In₄Ni₄Sr₃ [I-43m, No. 217] by GGA-PBEsol → enthalpy of formation -0.31 eV atom⁻¹
NiSc₂Si [Amm2, No. 38] by r²SCAN → enthalpy of formation -0.68 eV atom⁻¹
Ag₂SiS₃ [P2₁/c, No. 14] by r2SCAN+rVV10 → enthalpy of formation -0.46 eV atom⁻¹
NdCoSi3 [I4mm] by r²SCAN → enthalpy of formation -0.61 eV atom⁻¹